{"compound": "clean TiN(100) surface", "system": "surface Ti atom (bonded to 5 N, and to 2 C of the adsorbate; 0.3 Å above the adsorbate-free surface's top heavy atom) beside intact adsorbed RuCpEt(CO)2, coverage 0.86 per nm²", "method": "r2SCAN ΔSCF on r2SCAN+rVV10 geometries", "remark": "its lab check passed, but had no case like this", "E_B(Ti 2p3/2) − E_B(substrate Ti 2p3/2) [eV]": 0.18, "initial-state Ti 2p3/2 chemical shift referenced to the substrate signal [eV]": 0.16, "final-state term of ΔE_B(Ti 2p3/2) relative to the substrate peak [eV]": 0.02}
{"compound": "beta-Ga2O3", "space_group": "C2/m", "system": "Pd on Ga's site, charge -1, spin 1, on the Ga site with 6 O at a mean 2.00 Å, about Cs symmetry, nucleus: Ga with 4 O at 1.79 to 1.87 Å, 3.4 Å from the atom with the most spin, mean of 2 alike", "method": "HSE", "remark": "the isotropic part lacks core polarization", "principal value of A(⁶⁹Ga) closest to zero [MHz]": 8.04, "intermediate-magnitude principal value of the ⁶⁹Ga hyperfine tensor [MHz]": 8.88, "largest-magnitude principal value of the ⁶⁹Ga hyperfine tensor [MHz]": 11.5}
{"compound": "gas-phase dissociative ionization e⁻ + AsH(OiPr)2 → AsH(OiPr)⁺ + OiPr + 2 e⁻", "method": "B2GP-PLYP-D3(BJ)//ωB97X-D3(BJ)", "remark": "not checked against measurements", "reaction threshold energy from thermochemistry at 0 K [eV]": 10.82}
{"compound": "gaseous NH", "system": "name: imidogen", "method": "binary-encounter-Bethe (BEB) theory on G0W0 levels//ωB97X-D3(BJ)", "remark": "not checked against measurements", "electron energy at the peak of the ionisation cross section [eV]": 86}
{"compound": "cubic yttrium oxide", "space_group": "Ia-3, #206", "system": "complex formed by Si incorporated on the Y sublattice and Ge incorporated on the Y sublattice, charge -2, on the Y site with 6 O at 2.25 to 2.33 Å", "method": "r²SCAN", "remark": "such values missed their lab check", "defect-induced change in the 1s binding energy of one oxygen atom 1.5 Å from the center of the defect (initial-state model, relative to the perfect crystal) [eV]": -0.20, "defect-induced change in the 1s binding energy of one oxygen atom 2.0 Å from the center of the defect (initial-state model, relative to the perfect crystal) [eV]": 0.43, "defect-induced change in the 1s binding energy of one oxygen atom 2.1 Å from the center of the defect (initial-state model, relative to the perfect crystal) [eV]": 0.49, "initial-state O 1s ΔBE referenced to the defect-free host (1 atom, distance to defect center 3.1 Å, algebraic minimum over 2 nonequivalent sites at that distance) [eV]": 0.05, "O 1s BE shift vs. defect-free bulk in the initial-state approximation (single atom 3.1 Å from the defect centre, higher-valued of 2 environments at this distance) [eV]": 0.13, "defect-induced change in the 1s binding energy of one oxygen atom 3.4 Å from the center of the defect (initial-state model, relative to the perfect crystal) [eV]": -1.10}
{"compound": "magnesium oxide (MgO)", "system": "Na incorporated on the Mg sublattice, net spin 1 μB at charge 0 and 0 μB at charge -1", "method": "HSE", "trap level E_t − E_v (0/−) [eV]": 0.28, "trap depth E_c − E_t (0/−) [eV]": 6.26}
{"compound": "bilayer of H-WSTe (Te-W-S from the bottom) on H-WSTe (S-W-Te from the bottom) in AbA BaB stacking", "system": "sites lettered from the bottom, anions in capitals", "method": "HSE06 on r2SCAN+rVV10 geometries", "remark": "not checked against measurements", "computed E_gap [eV]": 1.49}
{"compound": "scandium nitride (ScN)", "space_group": "Fm-3m, #225", "system": "decohesion between adjacent (211) planes, cut between atomic planes 0.92 Å apart, with Sc and N outermost on both sides", "method": "r²SCAN", "tensile stress across the cleavage plane when rigidly opened by 0.15 Å [GPa]": 24.1, "tensile stress across the cleavage plane when rigidly opened by 0.3 Å [GPa]": 39.6, "tensile stress across the cleavage plane when rigidly opened by 0.45 Å [GPa]": 48.7, "tensile stress across the cleavage plane when rigidly opened by 0.6 Å [GPa]": 53.0, "tensile stress across the cleavage plane when rigidly opened by 0.71 Å [GPa]": 53.9, "tensile stress across the cleavage plane when rigidly opened by 0.8 Å [GPa]": 53.5}
{"compound": "Ir(C2H4)2Cp adsorbed on Ir(100)", "method": "detailed balance with unit sticking on optB88-vdW//rev-vdW-DF2", "remark": "the same calculation in rev-vdW-DF2 missed its lab check on binding energies", "log10 of the desorption rate constant in s⁻¹ at 200 °C": 1.2, "log10 of the desorption rate constant in s⁻¹ at 300 °C": 4.0, "log10 of the desorption rate constant in s⁻¹ at 400 °C": 6.0}
{"compound": "Mg_4 on ML 1T-HfS2", "system": "lowest form found, unreacted with the surface", "method": "HSE06+D3(BJ)//r2SCAN+rVV10", "remark": "the same calculation in r2SCAN+rVV10 missed its lab check", "average binding energy per atom of the supported cluster, free-atom reference (positive = bound) [eV]": 1.33, "splitting energy into 2-atom + 2-atom adsorbed clusters [eV]": 0.40}
{"compound": "OH⁻ attack on an InF2(H2O)-OIn(OH)2(H2O) cluster representing In2O3 with In–O bond rupture in aqueous medium", "system": "3 further explicit waters, etchant at 1 mol/L, hydrolysis", "method": "PBE0-D3(BJ)/SMD//B3LYP-D4", "remark": "this method missed its lab check; the change with temperature is unreliable; the metal has fewer neighbors than in many solids, so may react far more easily than its film; the metal may hold too few waters; ωB97M-V's barriers on metals are below measured ones; forms with a further bridge, which can be much lower, were left out", "common logarithm of the transition-state theory (TST) rate per bond per second in 1 molar etchant at 80 °C": 8.8}
{"compound": "chlorine-passivated Si0.5Ge0.5(100)-2×1 surface (one Cl on each dimer atom)", "system": "C atom (in C2H5; bonded to 2 H and C, and to Ge of the surface) of reacted GaEt3 (split into C4H10ClGa (with Cl from the slab, on Cl) and C2H5 (on Ge)), coverage 0.82 per nm²", "method": "PBEsol ΔSCF on r2SCAN+rVV10 geometries", "remark": "not checked against measurements; one random arrangement of the alloy; other products may be lower", "carbon 1s core-level binding energy shift relative to C with 2 H, C and Ga neighbours in gaseous triethylgallium [eV]": -0.14}